We ran DFT (PBEsol) on the (0001) facet of VGe2 (vanadium digermanide) (space group #180) (slab thickness = 8.8 Å) and found that its vacuum work function is 4.3 eV.
We ran DFT (PBE) on In2MoWAs2 (100) (space group #12) (slab thickness = 18.7 Å) and found that its N(E) within ~0.2 eV of E_F is 0.824 states/eV per atom.
We ran EAM (force field) on the (001) surface of bcc Fe (space group Im-3m) (5.7 Å film) and found that its E_surf is 1.7 J/m². Experiment gives Fe (α (bcc), Im-3m) a mean surface energy of 2.2 J/m².
We ran DFT (PBE) on chalcopyrite AgInS2 (space group I-42d) and found that its calculated minimum direct energy gap is 0.341 eV. Experimentally, AgInS2 (I-42d) has a band gap of 1.87 eV (chalcopyrite, 300 K).
When TiGeN2O (space group #9) is calculated with MACE-MPA-0+D3(BJ) (machine-learned potential), the formation energy is -1.2 eV/atom.
We ran PET-OMat-S (machine-learned potential) on MnBa2O3 (001) (space group #15) (slab thickness = 12.7 Å) (remark: not the ground state) and found that its E_surf is 0.6 J/m².
When Bi2Te2S (space group R-3m) is calculated with PBE+D3(BJ), the lattice parameter a is 4.242 Å, the lattice constant c is 29.32 Å, the density is 7.689 g/cm³, the mean nearest-neighbour (NN) spacing is 3.007 Å and the mean interlayer distance is 9.773 Å. Measurements on it find a = 4.238, c = 29.589 Å (tetradymite) and a density of 7.3 g/cm³ (tetradymite, natural mineral).
We ran HSE06@PBE on wurtzite magnesium telluride (10-10) (space group #186) (slab thickness = 4.0 Å) and found that its calculated E_g is 3.6 eV. In the lab, bulk MgTe (β, wurtzite, P63mc) shows a band gap of 3.49 eV (direct).
We ran DFT (PBE) on InTl (space group #74) and found that its N(E) within ~0.2 eV of E_F is 0.562 states/eV per atom.
When AlGa2P3 (100) (space group #119) (slab thickness = 7.7 Å) is calculated with DFT (PBE), the ionization potential (IP) is 5.5 eV.
When GaIn3As4 (space group #160) is calculated with DFT (r2SCAN), the lattice parameter a is 4.245 Å and the lattice constant c is 41.65 Å.
When PtRu3 (100) (space group #44) (slab thickness = 8.1 Å) is calculated with DFT (PBEsol), the vacuum work function is 4.9 eV.